First-principles data

the ML GaSe/ML Al2Se3 vdW heterostructure (Al2Se3 in the polar α-In2Se3 phase) ((1×1)/(1×1) heterostructure, polar layer lattice-matched by strain, upon switching its polarization from away from to toward GaSe) was studied in rev-vdW-DF2 with spin-orbit coupling (remark: not checked against measurements), where its shift of the GaSe conduction band minimum relative to that of the polar layer equals -1.675 eV and its change in the site-averaged electrostatic potential difference (GaSe minus polar layer) equals 1.642 V.